DFT results

Within r2SCAN, LaIrAs (space group P63/mmc) is found to have a field gradient Vzz (Ir) of 29.0 ×10²¹ V/m² and a field gradient's asymmetry (Ir) of 0.00.
LiOsWO6 (space group P42nm) was studied in r2SCAN, where its field gradient Vzz (Os) equals 6.11 ×10²¹ V/m² and its field gradient's asymmetry (Os) equals 0.22.
Within r2SCAN, MgZr2Au2 (space group P4/mbm) is found to have a field gradient Vzz (Au) of 17.6 ×10²¹ V/m², a field gradient's asymmetry (Au) of 0.51, a quadrupole coupling size (Au) of 233 MHz and a highest NQR line (Au) of 122 MHz.
PtIn4 (space group I4/mmm) was studied in r2SCAN, where its field gradient Vzz (Pt) equals -1.21 ×10²¹ V/m² and its field gradient's asymmetry (Pt) equals 0.00.
Sc2PtZn3 (space group Fmmm) was studied in r2SCAN, where its field gradient Vzz (Pt) equals 39.8 ×10²¹ V/m² and its field gradient's asymmetry (Pt) equals 0.05.
Within r2SCAN, Ni3Pt (space group C2/m) is found to have a field gradient Vzz (Pt) of -6.56 ×10²¹ V/m² and a field gradient's asymmetry (Pt) of 0.39.
Sr2CeOsO6 (space group P21/c) was studied in r2SCAN, where its field gradient Vzz (Os) equals 22.7 ×10²¹ V/m² and its field gradient's asymmetry (Os) equals 0.58.
Within r2SCAN, PdIrVO6 (space group P-31c) is found to have a field gradient Vzz (Ir) of -5.44 ×10²¹ V/m², a field gradient's asymmetry (Ir) of 0.00, a quadrupole coupling size (Ir) of 107 MHz and a highest NQR line (Ir) of 53.7 MHz.
Within r2SCAN, Ti5AuAl2 (space group I4/mmm) is found to have a field gradient Vzz (Au) of 4.10 ×10²¹ V/m², a field gradient's asymmetry (Au) of 0.00, a quadrupole coupling size (Au) of 54.3 MHz and a highest NQR line (Au) of 27.1 MHz.
Within r2SCAN, CaIr4B4 (space group P42/n) is found to have a field gradient Vzz (Ir) of 12.9 ×10²¹ V/m² and a field gradient's asymmetry (Ir) of 0.70.
Within r2SCAN, Y2NiPt (space group P21/m) is found to have a field gradient Vzz (Pt) of 15.4 ×10²¹ V/m² and a field gradient's asymmetry (Pt) of 0.49.
Within r2SCAN, NbAgAu (space group P4/nmm) is found to have a field gradient Vzz (Au) of -6.39 ×10²¹ V/m², a field gradient's asymmetry (Au) of 0.00, a quadrupole coupling size (Au) of 84.5 MHz and a highest NQR line (Au) of 42.3 MHz.